Crystal	Space group	Case	Theory	Remark	Formation energy [eV per atom]
trigonal Cs₃SbAsBr₉	No. 156	-	PBE+D3(BJ)	-	-1.6
rhombohedral Al₂CS	No. 160	-	PBE	-	-0.5
PtAg3	Pm-3m	-	PBE	-	0.0
monoclinic LuScSi₂O₇	No. 15	C2 ordering, 33% unlike pairs	r2SCAN	-	-3.5
tetragonal CuFeSe₂ (copper iron diselenide)	No. 111	-	PBEsol	not the ground state	-0.1
Ag3Cu4Al3	P3m1	-	LAK	doubtful: it includes the strain energy of another functional's geometry	0.1
tetragonal SrCdPF	No. 129	-	PBE	-	-1.8
monoclinic In₅P₂As₃	No. 5	-	LDA	-	-0.2
orthorhombic Hg₅ZnP₂BiAs	No. 38	-	PBEsol	-	0.2
monoclinic Ta₂Nb₃TiC₆	No. 6	-	PBEsol	-	-0.7
rhombohedral Pb₆CdSe₇	No. 166	-	MACE-MPA-0 (machine-learned potential)	-	-0.6
tetragonal RuCo₂PdSi₈	No. 123	-	SevenNet-l3i5 (machine-learned potential)	doubtful: it relaxed to a cell whose proportions differ from the given one's by over 8%	-0.4